Computed values

formula  symmetry  functional  result
Bi₂IrSc₆  P6̄2m  r²SCAN  computed band-gap energy (incl. SOC) 0.00 eV
Al₄Cu₃PdLa₂  P4̄m2  r²SCAN  mean Bader basin volume V_Bader of La 22.2 Å3; mean Bader basin volume V_Bader of Pd 26.1 Å3; mean Bader basin volume V_Bader of Cu 23.2 Å3; mean Bader basin volume V_Bader of Al 12.3 Å3
Ga₃Cr₄Y₂N₃  C2/c  HSE06  computed bandgap 0.75 eV
LaRbCs₂F₆  P2₁/c  r²SCAN  electron effective mass m* 0.51 m_e